DFT results

We ran r2SCAN+rVV10 on melt-quenched amorphous Ta0.65Zr0.27Si0.08O2.33 (remark: a learned potential made the glass) and found that its average O Born effective charge Z* is -2.46 e, its average Si Born effective charge Z* is 3.87 e, its average Ta Born effective charge Z* is 6.06 e and its average Zr Born effective charge Z* is 5.48 e.